Y₆CrGe₂S₁₄ (P1, No. 1) was studied in r²SCAN, where its electrons per atom (filled shells, S 3p) equals 4.7 and its band centre from the valence band top (filled shells, S 3p) equals -4.05 eV. Sc₂OsTl (P4/mmm, No. 123) was studied in r²SCAN, where its electrons per atom (filled shells, Tl 6p) equals 2.4 and its band centre from the Fermi level (filled shells, Tl 6p) equals -2.58 eV. CuGa₅Se₈ (P4̄2m, No. 111) was studied in r²SCAN, where its electrons per atom (filled shells, Cu 3d) equals 9.8, its band centre from the valence band top (filled shells, Cu 3d) equals -1.44 eV, its electrons per atom (filled shells, Ga 4s) equals 1.1, its band centre from the valence band top (filled shells, Ga 4s) equals -7.79 eV, its electrons per atom (filled shells, Ga 4p) equals 1.7 and its electrons per atom (filled shells, Se 4p) equals 4.5. Within r²SCAN, La₂In₃Ge₃ (Pmmm, No. 47) is found to have an electrons per atom (filled shells, La 5d) of 2.4, a band centre from the Fermi level (filled shells, La 5d) of -2.65 eV, an electrons per atom (filled shells, La 4f) of 0.2, a band centre from the Fermi level (filled shells, La 4f) of -1.29 eV, an electrons per atom (filled shells, In 5s) of 1.2 and a band centre from the Fermi level (filled shells, In 5s) of -5.15 eV.